Calculated properties

adsorbed H atom adjacent to vanadium substituting for Mo in an isolated 2H-MoSe2 monolayer by HSE (remark: the same atoms are lower as another defect; such sites, shapes and spins missed their lab check) => net spin magnetic moment (q = 0) 0.0 μB, nearest-neighbor distance of the V atom (to H) in the 0 charge state 1.76 angstrom, Bader charge on V (q = 0) 1.28 e, nearest-neighbor distance of the H atom (to Se) in the 0 charge state 1.66 angstrom, Bader charge on H (q = 0) -0.07 e, net spin magnetic moment (q = -1) 1 μB
hafnon (hafnium(IV) silicate), vacancy–vacancy defect pair (V_O–V_O), charge 0 by r²SCAN (remark: such values missed their lab check) => mean initial-state O 1s binding energy shift of 2 atoms at 2.4 Å from the defect centre, relative to the pristine crystal -0.23 eV, mean initial-state O 1s binding energy shift of 2 atoms at 2.5 Å from the defect centre, relative to the pristine crystal 0.06 eV, mean initial-state O 1s binding energy shift of 2 atoms at 3.1 Å from the defect centre, relative to the pristine crystal 0.27 eV, mean initial-state O 1s binding energy shift of 4 atoms at 3.8 Å from the defect centre, relative to the pristine crystal 0.08 eV, mean initial-state O 1s binding energy shift of 2 atoms at 4.0 Å from the defect centre, relative to the pristine crystal 0.02 eV
non-crystalline SiO2 with 4.1 surface OH groups per square nanometer, tetrakis(dimethylamido)hafnium adsorbed on a full inhibitor layer of butanoic acid (bound by nPrCOOH + OH* → C4H7O2* + H2O; 3.4 per nm²), 1.45 nm² cell by transition-state theory on rev-vdW-DF2//r²SCAN+rVV10 (remark: not checked against measurements; one patch of a glass that a learned potential made; the slab has a lower form; with estimated vibrations) => Arrhenius E_des for intact molecular desorption at 250 °C 0.64 eV, common logarithm of k_des in s⁻¹ for the molecularly adsorbed species leaving intact at 150 °C 11.5, common logarithm of k_des in s⁻¹ for the molecularly adsorbed species leaving intact at 250 °C 13.0
the gas-phase reaction Ir(hfac)(chd) → Ir(hfac) + chd, chd: 1,3-cyclohexadiene, hfac: hexafluoroacetylacetonato by a collision-limit estimate on r²SCAN-D4//PBE0-D3(BJ) (remark: not checked against measurements) => common logarithm of an upper bound on the high-pressure-limit rate constant in s⁻¹ at 200 °C -25.9, common logarithm of an upper bound on the high-pressure-limit rate constant in s⁻¹ at 300 °C -17.8, common logarithm of an upper bound on the high-pressure-limit rate constant in s⁻¹ at 400 °C -12.1
gas-phase reaction WF4 → WF3 + F by ωB97M-V//PBE0-D3(BJ) => molar enthalpy of reaction at 298 K 519.1 kJ/mol
reaction Al(Me-amd)Cl* → Al(Me-amd)* + Cl* on Al-terminated θ-CuAl2(001), Me-amd: N,N'-dimethylacetamidinate by rev-vdW-DF2 (remark: this method missed its lab check) => forward activation barrier from the adsorbed reactant 0.75 eV
H atom transfer from adsorbed CH2OH to the Si-terminated C54-TiSi2(111) surface, leaving CHOH* by RPBE//rev-vdW-DF2 => forward activation barrier from the adsorbed reactant 0.87 eV
clean (111) facet of Cu, reaction [C6H4N3]* + HfCp(NMe2)3 → NMe2* + [C6H4N3]Hf(C5H5)(NMe2)2* (HfCp(NMe2)3 = (cyclopentadienyl)tris(dimethylamido)hafnium) at a full inhibitor layer of benzotriazole (bound by benzotriazole → C6H4N3* + ½ H2; 4.7 per nm²), less one molecule per cell,, 1.48 nm² cell by r²SCAN+rVV10 (remark: not checked against measurements; a surface atom is drawn up, over an unknown barrier) => ΔE, separated reactants → adsorbed products 0.14 eV
a-InGaZnO (In:Ga:Zn = 2:1:2), O atom (bonded to 2 Ga and 1 Zn at 1.84 to 1.96 Å), defect-free, quenched sample 3 by r²SCAN (remark: such values missed their lab check; a learned potential made the glass) => ¹⁷O C_Q 4.49 MHz, EFG asymmetry parameter η 0.56
aqueous species Fe(NO2)(H2O)5²⁺, pentagonal bipyramidal, sextet, ligand bound by 2 O; ligand, in any protonation state: nitrite by ωB97M-V/SMD//B3LYP-D4 with 12 explicit outer waters => combined IAO charge of all outer-sphere H2O molecules 0.76 e
the gas-phase dissociation RuO2Br2 → RuOBr2 + O by B2GP-PLYP-D3(BJ)//ωB97X-D3(BJ) (remark: not checked against measurements; a ground state's spin is unsure) => energy required to break the bond at T = 0 K 4.30 eV
surface reaction HCO(a) → CH(a) + O(a) on the N termination of ε-TaN(10-11) by optB88-vdW//rev-vdW-DF2 (remark: the same calculation in rev-vdW-DF2 missed its lab check) => forward activation barrier from the adsorbed reactant 1.14 eV
adlayer of acac on Ni/Si-terminated NiSi(010) (axes b < a < c), 1.73 nm² cell, acac: acetylacetonate by rev-vdW-DF2 (remark: not checked against measurements) => integral formation energy per adsorbate at 0.6 nm⁻² coverage, vs. CH4(g), H2O(g) and H2(g) 2.51 eV, integral formation energy per adsorbate at 1.2 nm⁻² coverage, vs. CH4(g), H2O(g) and H2(g) 2.53 eV, integral formation energy per adsorbate at 1.7 nm⁻² coverage, vs. CH4(g), H2O(g) and H2(g) 2.64 eV, integral formation energy per adsorbate at 2.3 nm⁻² coverage, vs. CH4(g), H2O(g) and H2(g) 2.75 eV, integral formation energy per adsorbate at 2.9 nm⁻² coverage, vs. CH4(g), H2O(g) and H2(g) 3.20 eV, integral formation energy per adsorbate at 3.5 nm⁻² coverage, vs. CH4(g), H2O(g) and H2(g) 3.57 eV
TiC(100)-supported Cu_4 cluster (bare support), unreacted with the surface by r²SCAN+rVV10 (remark: this method missed its lab check) => energy of the heaped or upright form less the flat-lying form 0.51 eV
α-aluminum(III) oxide, interstitial Pt (Pt_i), charge 0, atom: Al with 3 O at 1.73 to 1.83 Å and 1 Pt at 2.20 Å, 2.2 Å from the defect by r²SCAN => net Bader charge on Al in the ground state 2.42 e, defect-induced change in the Bader charge on aluminum -0.09 e
CaZrO3 with the perovskite structure, (110) film at 0% biaxial strain, space group P-1, pseudocubic axes a ≤ b by LDA (remark: the same calculation in r2SCAN+rVV10 missed its lab check; r2SCAN+rVV10 missed a lab check of how strain shifts anatase's soft mode) => wavenumber of the soft transverse optical phonon polarised along a 76 cm^-1, frequency of the soft mode polarized along b 175 cm^-1, soft-mode frequency along the c axis 175 cm^-1, a-axis soft-mode contribution normalized to the a-axis ionic dielectric constant 0.70, relative contribution of the soft mode to the lattice dielectric constant along b 0.13, soft-mode fraction of the ionic dielectric tensor component ε_ion,cc 0.11